DFT results

O4SnZr in Cmmm by GW (G₀W₀@r²SCAN) -> calculated E_gap 4.4 eV
La3CuCo2O9 in P-3c1 by HSE06 -> calculated E_gap 1.2 eV
BaO6PuTi2 in P4/mmm by r²SCAN+U -> calculated E_gap 0.0 eV
DyFO4S in Pnma by HSE06 (remark: 4f levels left out) -> calculated E_gap 8.2 eV
Cl6I2Rb3U in C2/m by r²SCAN+U -> calculated E_gap 0.9 eV
C6H7O2P in Pna21 by HSE06 -> calculated E_gap 5.0 eV
PdTe4Y5 in I4/m by HSE06 -> calculated E_gap 0.0 eV
F6MnNi2 in P-31m by HSE06 -> calculated E_gap 5.1 eV
ordered Cs0.5Rb0.5NaS in P4mm by HSE06 -> calculated E_gap 3.5 eV
C12H12Br4N2O4 in C2/c by HSE06 -> calculated E_gap 4.5 eV
Rb3S6Sc2U in C2/m by HSE06 -> calculated E_gap 0.7 eV
ZnMnHfS4 in Imma by HSE06 -> calculated E_gap 0.6 eV